First-principles data

With r²SCAN+rVV10, we obtain for monoclinic Rb<sub>3</sub>TiBr<sub>7</sub> [Cm, No. 8] a Bader partial charge averaged over Rb sites of 0.86 e, a Bader partial charge averaged over Ti sites of 1.95 e and a Bader partial charge averaged over Br sites of -0.65 e.
Calculations on monoclinic NH<sub>4</sub>VO<sub>2</sub>(SO<sub>4</sub>)·3H<sub>2</sub>O [P2<sub>1</sub>, No. 4] with r²SCAN+rVV10 yield an elastic constant C<sub>46</sub> of -1.9 GPa.
Calculations on monoclinic MnSb<sub>2</sub>F<sub>8</sub> [C2/m, No. 12] with DFT-HSE06 yield a calculated band-gap energy of 5.16 eV.
Calculations on rhombohedral HgGa<sub>4</sub>As<sub>4</sub>S [R3m, No. 160] with DFT-r2SCAN yield a Bader partial charge averaged over Hg sites of 0.43 e, a Bader partial charge averaged over Ga sites of 0.80 e, a Bader partial charge averaged over As sites of -0.72 e and a Bader partial charge averaged over S sites of -0.76 e.
Calculations on orthorhombic Mg<sub>5</sub>In<sub>6</sub>Sn [Immm, No. 71] with DFT-r2SCAN yield a Fermi-level DOS projected onto In 5s orbitals (per eV per In atom) of 0.11, a Fermi-level DOS projected onto In 5p orbitals (per eV per In atom) of 0.39, a Fermi-level DOS projected onto Sn 5s orbitals (per eV per Sn atom) of 0.098 and a Fermi-level DOS projected onto Sn 5p orbitals (per eV per Sn atom) of 0.42.
Calculations on spinel zinc indate with DFT-r2SCAN yield a density of states effective mass for electrons of 0.22 m_0, a N<sub>C</sub> (300 K) of 2.5e+18 cm^-3, a splitting between the lowest and second-lowest conduction bands of 3.58 eV, an effective mass (holes) of 5.2 m_0, a hole density-of-states effective mass of 26 m_0 and a valence band effective density of states N<sub>v</sub> at 300 K of 3.2e+21 cm^-3.
With r²SCAN+rVV10, we obtain for rhombohedral CdInPS [R3m, No. 160] a formation energy per atom of -0.56 eV/atom.
Calculations on Ba3SiI2 [Fddd] with r²SCAN+rVV10 yield a Bader partial charge averaged over Ba sites of 1.29 e, a Bader partial charge averaged over Si sites of -2.16 e and a Bader partial charge averaged over I sites of -0.85 e.